DFT results

1. a-SiO$_2$ slab with 4.1 surface OH per nm², tris(dimethylamino)silane adsorbed on a full inhibitor layer of (dimethylamino)trimethylsilane (bound by SiMe3(NMe2) + H* → SiC3H9* + C2H7N; 2.8 per nm²), 1.45 nm² cell: transition-state theory on optB88-vdW//r2SCAN+rVV10 (remark: not checked against measurements; one patch of a glass that a learned potential made; the slab has a lower form; with estimated vibrations) decadic logarithm of the molecular desorption rate constant in s⁻¹ at 150 °C 9.5, decadic logarithm of the molecular desorption rate constant in s⁻¹ at 250 °C 11.2, decadic logarithm of the molecular desorption rate constant in s⁻¹ at 350 °C 12.3
2. clean TiN(100), HfCl4 adsorbed on a full inhibitor layer of butylphosphonic acid (bound by BuPO3H2 → PC4H10O3* + ½ H2; 5.6 per nm²), 1.78 nm² cell: transition-state theory on optB88-vdW//r2SCAN+rVV10 (remark: not checked against measurements; its electronic state is in doubt; with estimated vibrations) decadic logarithm of the molecular desorption rate constant in s⁻¹ at 150 °C 12.6
3. bare Ru(0001) surface, tetrakis(ethylmethylamido)hafnium adsorbed on a full inhibitor layer of ethanol (bound by EtOH → C2H5O* + ½ H2; 5.7 per nm²), less one molecule per cell,, 1.57 nm² cell: transition-state theory on optB88-vdW//r2SCAN+rVV10 (remark: not checked against measurements; with estimated vibrations) decadic logarithm of the molecular desorption rate constant in s⁻¹ at 150 °C 10.1, decadic logarithm of the molecular desorption rate constant in s⁻¹ at 250 °C 12.1